Calculated properties

HSE06 gives Ga2Se5 (No. 12) a HSE06 energy gap of a single layer in vacuum of 2.26 eV.

the single-layer tool (HSE06, on r2SCAN+rVV10's structure) gives Pb2InTe2Br (No. 63) a HSE06 energy gap of a single layer in vacuum of 1.21 eV.

the single-layer tool (HSE06, on r2SCAN+rVV10's structure) predicts that RuVO2F6 (No. 38) has a HSE06 energy gap of a single layer in vacuum of 2.65 eV.